Crystal  Symmetry  Theory  Result
Sn2Ir3Ti3Li3Si  Imm2, #44  r²SCAN  E_f -0.81 eV/atom
Sc2Nb2O7  C2/m  r²SCAN  density of states within about 0.4 eV of the Fermi energy 0.246 states/eV per atom; maximum phonon frequency at Γ (simulation cell) 773.3 cm-1